First-principles data

Fe6IrSi (P4/mmm) was studied in DFT-r2SCAN, where its ε_1 at 633 nm equals -6.6 and its imaginary relative permittivity (2nk) at 633 nm equals 24. Within DFT-r2SCAN, Al4NiSc (Pmma, no. 51) is found to have an ε_1 at 633 nm of -4.2 and an imaginary relative permittivity (2nk) at 633 nm of 31. Within DFT-r2SCAN, AuSeY2 (Cmcm, no. 63) is found to have an ε_1 at 633 nm of -3.4 and an imaginary relative permittivity (2nk) at 633 nm of 9.1. Within DFT-r2SCAN, MgPd5Au2 (I4/mmm) is found to have an ε_1 at 633 nm of -9.9 and an imaginary relative permittivity (2nk) at 633 nm of 15. Within DFT-r2SCAN, Ge3Sb3Y10 (P-62m, no. 189) is found to have an ε_1 at 633 nm of 4.9 and an imaginary relative permittivity (2nk) at 633 nm of 16. Within DFT-r2SCAN, Ag7Ba3Pd2 (R-3m, no. 166) is found to have an ε_1 at 633 nm of -5.1 and an imaginary relative permittivity (2nk) at 633 nm of 11. Ba3Pt8Zn (R3m) was studied in DFT-r2SCAN, where its ε_1 at 633 nm equals 1.4 and its imaginary relative permittivity (2nk) at 633 nm equals 26. Within DFT-r2SCAN, Sc3RuZn8 (P3m1) is found to have an ε_1 at 633 nm of 0.41 and an imaginary relative permittivity (2nk) at 633 nm of 21.